DFT results

the BeO(0001)A/ZnO(10-10) interface was studied in r2SCAN+rVV10, where its work of separation equals 1.48 J/m², its shortest distance across equals 1.63 Å and its interface dipole equals -0.587 eV.
Within r2SCAN+rVV10, the YScO3(001)/BaB2Se6(001) interface is found to have a work of separation of 0.320 J/m², a shortest distance across of 2.65 Å and an interface dipole of -1.01 eV.
Within r2SCAN meta-GGA, tetragonal ScCu2 intermetallic (I4/mmm, tetragonal) is found to have a bulk modulus of 112 GPa.
P4/nmm PrSF(001) on Amm2 BaTiO3(100) was studied in r2SCAN+rVV10, where its work of separation equals 1.06 J/m², its shortest distance across equals 2.54 Å and its interface dipole equals -0.276 eV.
Within r2SCAN+rVV10, P4/mmm CoPt(001) on I-42m Cu2CdSiTe4(001) is found to have a shortest distance across of 2.49 Å and an interface dipole of -0.114 eV.
the NbC(100)/Mo(100) interface was studied in r2SCAN+rVV10, where its work of separation equals 5.59 J/m², its shortest distance across equals 2.08 Å and its contact potential equals -0.164 eV.
the NiMnSb(110)/RbH(100) interface, lattice match 3 was studied in r2SCAN+rVV10, where its shortest distance across equals 1.59 Å and its interface dipole equals 3.36 eV.
a SnO/In2Se3-tet heterobilayer was studied in r2SCAN+rVV10, where its binding energy equals 10.4 meV/Å², its spacing equals 3.83 Å and its interface dipole equals -0.0314 eV.